crystal & space group & theory & remark & result \\
\hline
NiZnGe & I4/mmm, #139 & r2SCAN & metallic, and in good metals electrons carry most of the heat & B/G 2.57; v$_{l}$ 4.97 km/s; shear sound velocity 2.52 km/s; average speed of sound 2.82 km/s; Debye temperature 343 K; amorphous limit of the lattice thermal conductivity 0.93 W/m-K \\
BaGaAs & Cm, #8 & r2SCAN+rVV10 & - & calculated band-gap energy 0.34 eV \\